Calculated properties

Crystal  Symmetry  Case  Theory  Energy relative to the R3m order with 25% unlike pairs [meV/atom]
Cd2SSe  R3m, #160  R3m ordered phase, 12% dissimilar pairs  SevenNet-l3i5 (machine-learned potential)  0.246
In5Al3P8  R3m, #160  R3m ordered phase, 12% dissimilar pairs  GFN1-xTB (tight binding)  49.11
Ga2PAs  R3m, #160  R3m ordered phase, 38% dissimilar pairs  PET-MAD-S 1.6 (machine-learned potential)  0.741